With PET-OMat-S+D3(BJ) (machine-learned potential), we obtain for ordered GaTe<sub>0.125</sub>Se<sub>0.875</sub> in No. 156 an incompressibility of 30 GPa.

Calculations on CuPt-ordered Ga<sub>0.5</sub>Al<sub>0.5</sub>As with HSE06 yield a calculated direct gap E<sub>g</sub>,dir of 1.528 eV.

With PBE+D3(BJ), we obtain for CdI2-type hafnium disulfide ((0001) plane strained biaxially by -1.2%) an elastic strain energy of 3.585 meV atom⁻¹ and an average in-plane stress (σ<sub>xx</sub> + σ<sub>yy</sub>)/2 (tensile > 0) of -2.149 GPa.

With PBE, we obtain for Ta<sub>2</sub>Se<sub>8</sub>I in No. 97 ((001) plane strained biaxially by -1.6%) a V/N of 27.3 A^3/atom.